compound	space group	system	functional	remark	result	experiment
orthorhombic Cd2SeTe	Pmn2_1, #31	-	Stillinger-Weber (force field)	-	mean atomic volume 31 Å³/atom	-
WMn2Sn	Fm-3m	+2.4% biaxial strain in the (001) plane	PBE	doubtful	DOS within ~0.2 eV of E_F 0.334 states/eV per atom	-
Al2NbSbO8	Cm	-	optB88-vdW	doubtful	direction-averaged hole mass m_h (harmonic mean) 3.699 m_e	-
hexagonal CuMo	P-6m2, #187	same cell size and shape as MoIr	LDA	-	DOS within ~0.2 eV of E_F 0.859 states/eV per atom; mean magnitude of the group velocity on the Fermi surface 4.761 10⁵ m/s	-
rhombohedral CdCs2Te2O6	R-3m, #166	-	PBE+D3(BJ)	doubtful	direction-averaged hole mass m_h (harmonic mean) 2.668 m_e	-
monoclinic GeSi3O8	P2/m, #10	(010) biaxial strain, ε_∥ = +2%, ε_⊥ = 0	PBEsol	-	effective mass of electrons 0.42 m_e	-
SnPbNF	-	free-standing 2D crystal, in-plane ε_xx = ε_yy = +2.4%	PBE	doubtful	VBM depth below vacuum 4.8 eV	-
PtPd2NiGe4	Pm	+1% biaxial strain in the (001) plane	r2SCAN	-	calculated VBM–CBM gap 0.0 eV	-
TiZrSe4	-	free-standing 2D crystal	MS2	doubtful	DOS within ~0.2 eV of E_F 0.107 states/eV per atom	-
cubic AlAgLi2	F-43m, #216	-	PBEsol	without LO-TO splitting	highest Γ-point phonon frequency 405 1/cm	-
Mo	Im-3m	-	WC	-	DOS within ~0.2 eV of E_F 0.622 states/eV per atom; mean magnitude of the group velocity on the Fermi surface 7.964 10⁵ m/s; Voigt–Reuss–Hill shear modulus 124.7 GPa; polycrystalline Young's modulus (Hill) 325.2 GPa; elastic stiffness coefficient c11 486.3 GPa; elastic stiffness coefficient c12 171.2 GPa	shear modulus = 122 GPa (bcc), Young's modulus = 329 GPa (fibre), C11 = 441 GPa (single crystal, 293 K), C12 = 172 GPa (single crystal, 293 K)
trigonal ReMoS3Te	P3m1, #156	-	PBE+D3(BJ)	-	heat of formation -0.6 eV atom⁻¹	-
hexagonal Al2CO	P-6m2, #187	-	HSEsol	-	calculated VBM–CBM gap 2.8 eV	-
GaP	R-3m	+1% biaxial strain in the (11-20) plane, other dimensions held	HSE06	-	calculated VBM–CBM gap 1.4 eV	unstrained GaP (cubic, F-43m): band gap = 2.26 eV (300 K)
Ta2Nb5P7	C2/m	-	PBE	-	mean atomic volume 16 Å³/atom	-
trigonal AlGaN2	P3m1, #156	(0001) biaxial strain, ε_∥ = +2.25%, ε_⊥ = 0	PBE	-	static ε_r 10	-